First-principles data

| formula | space group | theory | compression modulus [GPa] |
|---|---|---|---|
| LuLiTe2 | R-3m, rhombohedral | PET-OMAD-S (machine-learned potential) | 34 |
| V6CoRh | Pm-3 | PET-OMat-S (machine-learned potential) | 202 |
| Sc8ZnCuSe2S4 | C2/m | MACE-MPA-0 (machine-learned potential) | 86 |
| RhAsSe | P2_13, cubic | HSE06 | 151 |
| Zn8Pd | I4/mmm, tetragonal | PBEsol | 110 |
| Ge6SSeTe4 | P3m1 | LDA | 48 |
| Al4Cu4WTa3 | Cm, monoclinic | HSE06 | 185 |
| IrCo3Ag4Te8 | R-3m, rhombohedral | PBEsol | 65 |
| Sr2PoS | P4/mmm, tetragonal | r2SCAN | 38 |
| Al6Ag5 | C2/m, monoclinic | PET-OMat-S (machine-learned potential) | 85 |
| Zn4Ag | C2/m, monoclinic | PET-MAD-S 1.6 (machine-learned potential) | 84 |
| Ir7Co3Fe2 | Cmmm, orthorhombic | r2SCAN | 267 |
| Cu2In2TeSeS2 | P1 | PET-OMat-S+D3(BJ) (machine-learned potential) | 60 |
| MnZr3Sc3Sb2 | P-62m, hexagonal | HSE06 | 82 |
| BiGdSO2 | Cm, monoclinic | MACE-MPA-0 (machine-learned potential) | 58 |
| GaCu12Ge3 | Fmm2, orthorhombic | PET-OMAD-S (machine-learned potential) | 126 |
| InCdZn2Zr8C4 | Imm2, orthorhombic | SevenNet-l3i5 (machine-learned potential) | 109 |
| Al3InAs3Sb | Cm, monoclinic | PET-MAD-S 1.6+D3(BJ) (machine-learned potential) | 61 |
| Ga6As5N | P31m, trigonal | PET-MAD-S 1.6 (machine-learned potential) | 76 |
| Mn5Ta4Ti | P4/mmm, tetragonal | r2SCAN | 239 |
| Mn4IrPt3Sn4 | P-43m | PET-OMat-S (machine-learned potential) | 109 |
| Ti2Al3 | I4/mmm | PET-OMAD-S (machine-learned potential) | 91 |
| Al2InP2Sb | P3m1, trigonal | PBEsol | 63 |
| Ga5Rh6Sc | Cmmm, orthorhombic | PBEsol | 204 |